Computed values

## amorphous InGaZnO4, In atom (bonded to 6 O; 3.65 Å from the defect) at an O vacancy (charge 0; the missing O was bonded to 2 Ga and 1 Zn; nearest metals Ga at 1.3 Å, Zn at 1.9 Å, Ga at 2.5 Å, Ga at 3.1 Å and Zn at 3.4 Å)
HSE06 on r2SCAN geometries results
remark: such values missed their lab check, which had only other elements; a learned potential made the glass
¹¹⁵In nuclear quadrupole coupling constant (C_Q): 250 MHz